| Compound | Symmetry | System | Theory | Result | experiment |
|---|---|---|---|---|---|
| PtCaO3 | Cmcm | temperature: 300 | Boltzmann equation in PET-MAD, on a structure that the potential relaxed and DFT didn't | average κ_L at room temperature (MLIP, BTE) 28.71 W/m·K; isotropic average of κ_l at room temperature in the absence of isotopic disorder (MLFF-based Boltzmann transport calculation) 29.16 W/m·K; average phonon linewidth-to-frequency ratio at room temperature from the Boltzmann transport equation with a machine-learned interatomic potential 0.70 %; relative coherence contribution to the lattice thermal conductivity at room temperature (BTE, machine-learned potential) 0.58 %; four-phonon scattering rate normalized to the total rate for heat-carrying phonons at room temperature (BTE with MLP force constants) 4.8 %; phonon mean free path at 50% cumulative lattice thermal conductivity at room temperature (BTE, machine-learning potential) 50.1 nm | - |
| V2Si4O11 | P1 | temperature: 300 | Boltzmann equation in r2SCAN+U | mean relative phonon linewidth at room temperature (r2SCAN+U) 1.1 %; wave-like tunneling fraction of the lattice thermal conductivity at room temperature from the Boltzmann transport equation with r2SCAN+U 3.77 % | - |
| Ga2AuNaTe4 | I-4 | - | r2SCAN+rVV10 | ΔH_f -0.41 eV atom⁻¹ | - |
| SbAs3O6 | Pc | - | r²SCAN | ΔH_f -1.30 eV atom⁻¹ | - |
| InY3N | Pm-3m | - | r²SCAN | compression modulus 92 GPa | - |
| Mo5Ni3Si6N12F12 | Pm | - | r2SCAN+rVV10 | ρ 4.84 g/cm3; energy above the convex hull of competing phases 138 meV per atom; atomisation energy per atom 5.41 eV atom⁻¹ | - |
| gaudefroyite (Ca4Mn3O15B3C) | - | - | r2SCAN+U | ρ 3.52 g/cm3; energy above the convex hull of competing phases -10 meV per atom | density 3.44 g/cm³ (gaudefroyite) |
| ScY2Cs3Se3S3 | Cm | - | r²SCAN | ΔH_f -2.01 eV atom⁻¹ | - |
| Bi2Ti2O7 | Fd-3m | - | a calculation of effective masses (r2SCAN on HSE06's structure, without spin-orbit coupling) | splitting between the spin-up and spin-down conduction band minima 0.00 eV; vertical energy gap from the conduction band edge to the next band up 0.00 eV; smallest separation ΔE_min to the next band for near-edge hole states 0.00 eV; minimum eigenvalue of the hole effective-mass tensor 3.93 m_e; hole effective mass in the heaviest direction 3.93 m_e; depth of the highest opposite-spin valence state below the valence band maximum 0.00 eV | - |
| Ti2SnO6 | P-31m | - | HSE06 | calculated E_g 3.47 eV | - |
| Ir3Os3SrBa2B6 | F222 | - | r²SCAN | ΔH_f -0.43 eV atom⁻¹ | - |
| AlGeP | P3m1 | temperature: 300 | Boltzmann equation in PET-MAD, on a structure that the potential relaxed and DFT didn't | relative coherence contribution to the lattice thermal conductivity at room temperature (BTE, machine-learned potential) 0.77 %; four-phonon scattering rate normalized to the total rate for heat-carrying phonons at room temperature (BTE with MLP force constants) 8.6 %; phonon mean free path at 50% cumulative lattice thermal conductivity at room temperature (BTE, machine-learning potential) 99.8 nm; κ_L along a at room temperature (MLIP, BTE) 43.00 W/m·K; bb component of the lattice thermal conductivity tensor at room temperature (BTE with MLIP force constants) 43.00 W/m·K; κ_ph ∥ c (300 K, BTE, ML potential) 18.32 W/m·K | - |